DFT-LDA run on BiAs7Se12 (space group Pm, No. 6) (remark: doubtful: it includes the strain energy of another functional's geometry) finished: ΔH_mix relative to Bi2Se3 (Pnma) and As2Se3 (Pnma) = 11.50 meV per atom